Q: What does PBEsol give for a sheet of MnCdCl4 (on the lattice of MgCdCl4)?
A: The ionization potential is 6.27 eV.

Q: What does HSE06 give for a sheet of HgGeS2 (remark: doubtful)?
A: The ionization potential is 6.26 eV.

Q: What does r2SCAN give for a 2D sheet of InBi2SbTe6 (remark: doubtful)?
A: The ionization potential is 5.55 eV.

Q: What does PBE give for a 2D sheet of Cr2IBr5 (both in-plane lattice constants changed by -2%) (remark: doubtful)?
A: The ionization potential is 5.85 eV.

Q: What does PBE give for a 2D sheet of GeSb2STe3 (in-plane uniaxial ε = +1.5%, ⊥ shortest lattice translation) (remark: doubtful)?
A: The ionization potential is 4.98 eV.

Q: What does PBE give for a 2D sheet of VSSe (both in-plane lattice constants changed by +0.5%) (remark: doubtful)?
A: The ionization potential is 5.84 eV.

Q: What does PBE give for a 2D sheet of MoS2?
A: The ionization potential is 5.95 eV.

Q: What does PBEsol give for a 2D sheet of GeSb2Te4 (both in-plane lattice constants changed by +3%) (remark: doubtful)?
A: The ionization potential is 5.30 eV.